First-principles data

| Compound | Space group | Case | Functional | Remark | Result |
|---|---|---|---|---|---|
| ZrRhSn | P-62c | r2SCAN structure | r²SCAN + Boltzmann transport with a constant mean free path | not checked against measurements | transverse ordinary magnetoresistance Δρ/ρ0 (three-axis mean, B × mean free path = 100 T·nm) 1.1 %; transverse ordinary magnetoresistance Δρ/ρ0 (three-axis mean, B × mean free path = 1000 T·nm) 48 %; relative resistivity change from orbital motion in a longitudinal magnetic field, averaged over three axes at Bℓ = 100 T nm 0.67 %; relative resistivity change from orbital motion in a longitudinal magnetic field, averaged over three axes at Bℓ = 1000 T nm 29 % |
| amorphous SiO2 with 4.1 OH per nm² | - | reaction O-H* + MoCl5 → O-MoCl4* + HCl at a full inhibitor layer of tris(dimethylamino)(methyl)silane (bound by SiMe(NMe2)3 + H* → SiC5H15N2* + C2H7N; 1.4 per nm²), less one molecule per cell,, 1.45 nm² cell | HSE06-D3(BJ)//r²SCAN+rVV10 | not checked against measurements; one patch of a glass that a learned potential made; the slab has a lower form | transition-state energy relative to the separated reactants -0.56 eV; activation barrier relative to the adsorbed state 0.77 eV; shift of the transition-state energy by the inhibitor, inhibited less uninhibited surface, each at its best site -0.05 eV; ΔE, separated reactants → adsorbed products -0.77 eV; overall energy change of reaction from isolated reactants to isolated products -0.42 eV |
| one adsorbed Cu atom on a (110)-oriented W substrate compressed by 1.5% along both in-plane directions | - | - | PBEsol | the same calculation in r2SCAN+rVV10 missed its lab check on metal adatoms | Ead, free-atom reference (negative for exothermic adsorption) -3.847 eV |
| gas-phase dissociative electron attachment e⁻ + PH2(OEt) → PH(OEt)⁻ + H | - | - | CCSD(T)//ωB97X-D3(BJ) | not checked against measurements | reaction threshold energy from thermochemistry at 0 K 2.46 eV |
| free pair of neutral bromine and rhodium atoms | - | lowest state found, referenced to the free atoms | scalar-relativistic CCSD(T) | not checked against measurements | pair interaction energy at an interatomic distance of 1.6 Å 7.970 eV; pair interaction energy at an interatomic distance of 1.8 Å 0.826 eV; pair interaction energy at an interatomic distance of 2 Å -1.967 eV; pair interaction energy at an interatomic distance of 2.2 Å -2.916 eV |
| gas-phase DI channel e⁻ + AlO(OH) → 2e⁻ + Al(OH)⁺ + O | - | - | ωB97M-V//ωB97X-D3(BJ) | not checked against measurements | reaction threshold energy from thermochemistry at 0 K 13.26 eV |
| lanthanum-doped wurtzite AlN (33.3% of cation sites) | - | zero pressure, one Al32La16N48 SQS, single-domain state | LDA | the same calculation in r2SCAN+rVV10 missed its lab check | piezoelectric strain coefficient d33 11.9 pm/V; piezoelectric strain coefficient d31 -6.9 pm/V; piezoelectric strain coefficient d15 -22.6 pm/V; piezoelectric strain coefficient d33,f of a laterally clamped film, along c 5.74 pm/V |
| acid hydrolysis of the Si-O bond in SiF3-OB(OH)2 (a borosilicate glass cluster model) with H3O⁺ in aqueous solution | - | associative pathway, 3 additional explicit waters, etchant concentration 1 mol/L | LC-ωPBE-D3(BJ)/SMD//B3LYP-D4 | this method missed its lab check; a lower path may exist; probably too high, as the hydronium must stay beside the bond | Gibbs energy of activation at 25 °C taken as the largest increase from the reactants or any preceding minimum 68.9 kJ/mol; per-bond log10 TST rate (rate in s⁻¹) for 1 M etchant at T = 25 °C 0.7 |
| bare MgO(100) surface | - | Cl atom (bonded to Si, and to Mg of the surface; Cl-Si 2.27 Å, Cl-surface Mg 2.55 Å; one of 2 alike) of intact adsorbed Si2Cl6, θ = 0.71 nm⁻² | r²SCAN ΔSCF on r²SCAN+rVV10 geometries | its lab check passed, but had no case like this; a bond of the surface opens | Cl 2p3/2 BE (vs. E_vac of the adsorbate-free surface, one-point calibration to experiment) 203.34 eV |
| clean Cu(111) | - | reaction Hf(NMe2)4 → Hf(NMe2)3* + NMe2* (Hf(NMe2)4 = tetrakis(dimethylamido)hafnium) at a full inhibitor layer of 3-hexyne (bound by hexyne → C6H9* + ½ H2; 2.7 per nm²), supercell area 1.48 nm², p_gas = 10 Pa | transition-state theory on rev-vdW-DF2//r²SCAN+rVV10 | not checked against measurements; an unconfirmed saddle; the product can fall back, so it assumes a further step that takes 1 s; with estimated vibrations | lg(r_net / s⁻¹) per site, competing pathways excluded, T = 150 °C -35.1; lg(r_net / s⁻¹) per site, competing pathways excluded, T = 250 °C -32.0; lg(r_net / s⁻¹) per site, competing pathways excluded, T = 350 °C -29.8 |
| hexagonal Laves phase MgIr2 | - | r2SCAN-optimized geometry | r²SCAN + SOC | - | Sharvin conductance per unit area through the (0001) plane 0.588 ×10¹⁵ S/m²; Sharvin conductance per unit area through the (10-10) plane 0.496 ×10¹⁵ S/m²; Sharvin conductance per unit area through the (11-20) plane 0.491 ×10¹⁵ S/m²; Sharvin conductance per unit area through the (10-11) plane 0.542 ×10¹⁵ S/m² |
| Al | Fm-3m | Cu-F pair (Cu on Al's site and F off-centre on a vacant Al site), 108-site supercell, 2.40 Å apart, on lattice sites 2.82 Å apart, sharing no host neighbours, F beside 2 Al | RPBE on rescaled r²SCAN geometries | the same calculation in r2SCAN missed its lab check on indium's pairs in Cu and Ag; takes r2SCAN's k-mesh correction, which is too large for this functional; may include binding to the vacancy beside F; may not be converged with the k-mesh | Eb (positive if bound) 0.125 eV |
| rutile MgF2 | P42/mnm | S on F's site | r2SCAN | - | net atomic charge of S from Bader analysis, defect charge state +4 1.83 e; net atomic charge of S from Bader analysis, defect charge state +3 1.32 e; net atomic charge of S from Bader analysis, defect charge state +2 0.55 e; net atomic charge of S from Bader analysis, defect charge state +1 -0.18 e; net atomic charge of S from Bader analysis, defect charge state 0 -0.80 e; net atomic charge of S from Bader analysis, defect charge state -1 -1.56 e |
| gaseous WCp2⁺ | - | quartet, cation of: bis(cyclopentadienyl)tungsten | r²SCAN-D4//ωB97X-D3(BJ) | the doublet is spin-contaminated, so the true gap may differ much | electronic energy of the doublet relative to the quartet 0.46 eV |
| Al_Ga with an additional F near the a-SiO2/a-InGaZnO4 interface, model 2 | - | at a depth of 4.1 Å in amorphous InGaZnO4 from interface 1 | r2SCAN | one site in one model; a metastable level in HSE06; the glass itself may hold the carrier; includes a wider rearrangement of the stack; the same calculation in HSE06 missed its lab check | (+1/0) charge transition level above the VBM of amorphous InGaZnO4 0.29 eV; (0/-1) charge transition level above the VBM of amorphous InGaZnO4 0.11 eV |
| gaseous SiCl3(OSiMe3) | - | name: trichloro(trimethylsiloxy)silane | ωB97X-D3(BJ) | - | central Si partial charge (Hirshfeld) 0.41 e; Hirshfeld charge on each Cl atom -0.10 e; Hirshfeld charge on the trimethylsiloxo ligand -0.11 e |